Calculated properties

Zr5GeSb3 (space group P63/mcm) | PBEsol with spin–orbit coupling | Drude plasma energy 2.5 eV | RMS Fermi speed 0.31 ×10⁶ m/s | total DOS at the Fermi level (both spins) 0.51 per eV per atom | λ$_{ep}$ 0.37 | electron-phonon coupling parameter for transport 0.37 | energy below which phonons contribute 50% of the transport coupling constant λ$_{tr}$ 18 meV